Computed values

adsorbate-free W(110), surface W atom (bonded to 10 W, and to O of the adsorbate; level with the adsorbate-free surface's top heavy atom; one of 3 alike) beside adsorbed atomic O, adsorbed at a surface density of 0.88 × 10¹⁴ per cm²; RPBE ΔSCF on r2SCAN+rVV10 geometries (remark: its lab check passed, but had no case like this); core-level W 4f7/2 binding energy (from the Fermi level, calibrated to one measured line) 31.48 eV; core-level W 4f7/2 binding-energy shift (relative to the substrate's own line) 0.09 eV